{"formula": "Al₄Ni₃", "sg": "C2/m", "case": "(001) slab, slab thickness = 9.0 Å", "xc": "vdW-DF2", "remark": "doubtful", "DOS near EF (about ±0.2 eV) [states/eV per atom]": 0.523}
{"formula": "WHfC", "sg": "P3m1", "case": "(11-20) slab, slab thickness = 4.6 Å", "xc": "DFT (PBE)", "remark": "doubtful: it includes the strain energy of another functional's geometry", "surface energy σ [J/m^2]": 2.91}
{"formula": "TiTaC2", "sg": "R-3m", "case": "P substituting for C, 1 in 14", "xc": "DFT (PBEsol)", "substitution energy E_sub [eV]": 1.40}
{"formula": "Y2HfGeO7", "sg": "Cm", "case": "(010) surface, 13.9 Å film", "xc": "TPSS", "calculated lowest direct band-gap energy E_dir [eV]": 4.011}
{"formula": "diamond-cubic germanium", "case": "(001) slab, slab thickness 4.3 Å, H-passivated", "xc": "RPBE", "ionization potential (IP) [eV]": 5.41}
{"formula": "ordered Mg₂Si₀.₅Ge₀.₅", "sg": "P4/mmm", "case": "(101) slab, slab thickness = 7.2 Å", "xc": "HSE03", "calculated lowest direct band-gap energy E_dir [eV]": 0.998}
{"formula": "ordered Sc₀.₅Ga₀.₅N", "sg": "P3m1", "case": "(11-20) slab, slab thickness = 8.4 Å", "xc": "HSE03", "conduction band minimum below the vacuum level [eV]": 2.21}
{"formula": "Ga₃NO₃", "sg": "P6₃/m", "case": "(0001) slab, slab thickness = 6.2 Å", "xc": "DFT (PBEsol)", "surface energy σ [J/m^2]": 1.11}
{"formula": "InAlGa₂O₆", "sg": "R3", "case": "V_{Al}⁰, 40 atoms per supercell, pure elements as reference", "xc": "MACE-MPA-0 (machine-learned potential)", "formation energy E_f [eV]": 11.64}
{"formula": "ordered In₁.₅Ga₀.₅S₃", "sg": "R3", "case": "Inᵢ⁰, 30-site supercell", "xc": "DFT (PBEsol)", "largest displacement magnitude among host-lattice atoms [angstrom]": 0.586}
{"formula": "GaInSc₂N₄", "sg": "R-3m", "xc": "optB88-vdW", "calculated width of the largest electronic gap close to EF [eV]": 1.751, "calculated energy gap between occupied and unoccupied states [eV]": 1.751}
{"formula": "Ba2N", "sg": "R-3m", "xc": "PW91", "remark": "doubtful: it includes the strain energy of another functional's geometry", "ΔEf [eV per atom]": -0.50}